Calculated properties

1. aqueous Si-N scission with HF2⁻ as the etching species (SiF3-N(CH3)SiH3 cluster for SiCN), plus 3 explicit H2O, etchant conc. 1 M, proceeding associatively on a path other than the lowest found: PBE0-D3(BJ)/SMD//B3LYP-D4 (remark: this method missed its lab check; ωB97M-V's Si-N barriers are far below those from measured etch rates) Gibbs energy barrier at 25 °C (largest rise from the reactants or any minimum reached first) 46.1 kJ/mol
2. AlN (P6_3mc), C interstitial at the c-screw threading dislocation, screw dislocation, b = [0001], line parallel to b, lowest-energy core configuration found, 1 defect per 10.0 Å of dislocation length: HSE06 on r²SCAN geometries (remark: the same calculation in r2SCAN missed its lab check in Si; the core shifts or is rebuilt, so it depends on the defects' spacing) binding energy to the dislocation (positive if they attract, charge 0) 6.07 eV, binding energy to the dislocation (positive if they attract, charge +2) 6.20 eV, binding energy to the dislocation (positive if they attract, charge +1) 6.00 eV, binding energy to the dislocation (positive if they attract, charge -2) 6.70 eV
3. Ni3Al (Pm-3m), V_Ni–I complex, I coordinated by 11 Ni and 1 Al, one Al displaced from its lattice site onto the Ni sublattice: PBEsol on rescaled r²SCAN geometries (remark: not checked against measurements; run without spin, though r2SCAN would give the crystal moments; the lowest interstitial has a host atom off its site, which may take a high barrier to reach; in the undisturbed crystal it would dissolve less, bind to vacancies much more strongly and perhaps move faster; the small cell strains the interstitial, raising its energy) binding energy of interstitial I to the vacancy (positive if they attract, without zero-point energy) 5.14 eV, binding energy of interstitial I to the vacancy (positive if they attract, with zero-point energy from r2SCAN) 5.15 eV
4. monoclinic HfO2 (P2_1/c), defect pair of a lutetium atom occupying a hafnium lattice site and a lutetium atom occupying a hafnium lattice site (Lu_Hf–Lu_Hf), net magnetization 1 μB (q = -1), 0 μB (q = -2), metastable geometry for q = -1: DD-r²SCAN (remark: one charge is never the lowest (negative U); the pair isn't bound at some charges; such values missed their lab check) vertical emission energy if radiative (electron capture at charge -1) 4.03 eV
5. α-cristobalite SiO2(101) at a hydroxyl coverage of 4.9 nm⁻² (one OH per silanol Si), reaction O-H* + AlMe2Cl → O-AlMe2* + HCl (first ligand exchange), 1.63 nm² supercell: transition-state theory on RPBE//r²SCAN+rVV10 (remark: r2SCAN+rVV10 missed its lab check on barriers; this method's largest rise lies between other states) log10 of the rate of crossing the barrier in s⁻¹ (from the gas at 1 Torr, per free site, 400 °C) -2.8, log10 of the rate constant of crossing the barrier in s⁻¹ (from the adsorbed state, 100 °C) 3.2, log10 of the rate constant of crossing the barrier in s⁻¹ (from the adsorbed state, 200 °C) 5.2, log10 of the rate constant of crossing the barrier in s⁻¹ (from the adsorbed state, 300 °C) 6.4, log10 of the rate constant of crossing the barrier in s⁻¹ (from the adsorbed state, 400 °C) 7.3
6. interstitial H in non-crystalline InGaZnO4, 168-atom supercell, sample 4: r²SCAN + transition-state theory (remark: a learned potential made the glass; the activation energy is too high, to judge by measurements) log10 of the diffusivity's Arrhenius prefactor in cm²/s (charge +1, 100 to 400 °C) -0.1
7. gas-phase dissociative ionization e⁻ + TeH(NMe2) → TeH + NMe2⁺ (rearranged) + 2 e⁻: B2GP-PLYP-D3(BJ)//ωB97X-D3(BJ) (remark: not checked against measurements) thermochemical threshold energy at 0 K 7.40 eV
8. GaN, copper interstitial (Cu_i), q = +1: HSE06 (partly with r²SCAN force constants) + T-matrix (remark: not checked against measurements; the defect's scattering is probably a little low; a charged defect's resonance can depend on the cell's size) lowest resonant phonon-scattering frequency (sharp or broad, from the scattering phase shifts) 2.9 THz